Simulation summary

| compound | case | theory | remark | E_seg,min (from a bulk Ru substitutional site, negative if bound) [eV] |
|---|---|---|---|---|
| Pd-doped (112̄1)[11̄00] symmetric tilt GB in hcp Ru | solute coverage of one atom per 0.84 nm² | r2SCAN meta-GGA | this method missed its lab check | -0.27 |